Calculated properties

Within HISS, an O vacancy with added NH near the interface of amorphous SiO2 on amorphous InGaZnO4 (5.6 Å into the amorphous SiO2 from interface 1) (remark: one site in one model; the same calculation in HSE06 missed its lab check) is found to have an ε(+2/+1) − E_VBM, a-InGaZnO4 of 1.06 eV and an ε(+1/0) − E_VBM, a-InGaZnO4 of 1.98 eV.
Within TASK, an O vacancy decorated with NH near the interface of amorphous Al2O3 on amorphous InGaZnO4 (distance from interface 1 into the amorphous Al2O3: 5.1 Å) (remark: one site in one model; one charge is only metastable; the glass itself may hold the carrier; the same calculation in HSE06 missed its lab check) is found to have an ε(+2/0) − E_VBM, a-InGaZnO4 of -0.07 eV.